Simulation summary

We ran r²SCAN+D3(BJ) on Nb-site Mo (next to 8 Nb) in RuNb3 (No. 123) (1 in 24) and found that its mean density of states in a window of roughly ±0.4 eV centred on EF is 0.558 states/eV per atom.
When a neutral S-site vacancy (site 1 of 4) in Sn2TaZrS8 (No. 10) (24-atom cell) is calculated with r²SCAN+D3(BJ), the average outward displacement of the defect's nearest neighbors is -0.093 Å and the greatest distance moved by any host atom is 1.135 Å.
When the HfBi2FeO6(010) surface (No. 14) (12.0 Å film) is calculated with r²SCAN+rVV10, the calculated electronic band gap is 0.91 eV.
When Cu3Au-type SnPt3 is calculated with WC, the mean density of states in a window of roughly ±0.4 eV centred on EF is 0.349 states/eV per atom.
We ran r2SCAN on the SnPb5S4Se2(10-10) surface (No. 164) (7.3 Å film) and found that its CBM depth below vacuum is 4.02 eV.
We ran r2SCAN on wüstite (FeO) and found that its unit-cell parameter a is 4.266 Å, its mass per unit volume is 6.145 g/cm^3, its mean nearest-neighbour distance is 2.133 Å and its average nearest-neighbor distance around Fe (CN = 6) is 2.133 Å. Experimentally, it has a = 4.332 Å (rock-salt, cubic, 300 K, stoichiometric FeO) and a density of 5700 kg/m³ (cubic, 298 K).
When the AgPd4(001) surface (No. 71) (13.8 Å film) is calculated with HSE06 (remark: doubtful: it includes the strain energy of another functional's geometry), the specific surface energy is 1.63 J/m².
We ran HSE06 on Mo-site Au in Chevrel-phase Mo3Te4 (1 in 12) and found that its energy of substitution is 1.18 eV.
When a neutral Si-site vacancy in Ba2SiSe5 (No. 8) (32-atom cell, from the pure elements) is calculated with PBEsol (remark: doubtful: the cell, or its vacuum, may be too small for this result), the E_f is 2.89 eV.
When Al-site Ni in AlScO3 perovskite (1 in 8) is calculated with r2SCAN, the energy of substitution is 6.03 eV.
When the (11-20) surface of Ag3Te (P63/mmc) (9.2 Å film) is calculated with PET-MAD-S 1.6 (machine-learned potential), the specific surface energy is 0.46 J/m².
We ran PBEsol on the GaBiO3(001) surface (No. 14) (7.5 Å film) and found that its calculated electronic band gap is 3.10 eV.
When the SnInAg2Ba(100) surface (No. 44) (9.4 Å film) is calculated with SG4, the mean density of states in a window of roughly ±0.2 eV centred on EF is 0.366 states/eV per atom.
We ran r2SCAN on Sc3LaN2O3 (No. 8) and found that its electron effective mass is 1.02 m0.
When the Al6AsSb5(100) surface (No. 5) (19.3 Å film) is calculated with r2SCAN, the CBM depth below vacuum is 4.18 eV.
We ran SevenNet-0 (machine-learned potential) on La5NO2Se2S2 (No. 12) and found that its volume is 23.1 Å³ per atom.
When the RuMo2V3(110) surface (No. 123) (4.3 Å film) is calculated with r²SCAN+SOC (remark: doubtful), the mean density of states in a window of roughly ±0.2 eV centred on EF is 1.229 states/eV per atom.
We ran vdW-DF-C09 on Zn2Cd2Se3Te (No. 6) and found that its calculated largest energy gap near the Fermi level is 0.400 eV and its calculated energy gap between occupied and unoccupied states is 0.400 eV.
When Hg2ZnCd3S2Se4 (P1) is calculated with PBEsol (remark: doubtful: it relaxed to a cell whose proportions differ from the given one's by over 8%), the heat of formation is -0.48 eV atom⁻¹.
We ran r2SCAN on the (10-10) surface of Sc3Pt3CuGe2 (P-62m) (17.0 Å film) and found that its mean nearest-neighbour distance is 2.567 Å, its slab thickness between the outermost nuclei is 15.86 Å and its minimum nearest-neighbour distance is 2.501 Å.
We ran PBEsol on a (111)-oriented film of In8ZnAg3 (about 11 Å thick, with Al for the outermost In) (remark: doubtful) and found that its mean density of states in a window of roughly ±0.2 eV centred on EF is 0.373 states/eV per atom.
We ran HSE06 on a neutral O self-interstitial in Sc2YO4 (No. 63) (42-atom cell) and found that its mean density of states in a window of roughly ±0.4 eV centred on EF is 0.095 states/eV per atom.
When the SnHgYb(11-20) surface (No. 186) (7.2 Å film) is calculated with HSEsol (remark: doubtful), the CBM depth below vacuum is 4.05 eV.
We ran r2SCAN on Ga substituting for Au in AuAl (Pnma) (25% Ga) (remark: doubtful: the cells may differ in a second way, such as a distortion that only some of them made, so their differences needn't come from the stated change) and found that its mean density of states in a window of roughly ±0.4 eV centred on EF is 0.244 states/eV per atom.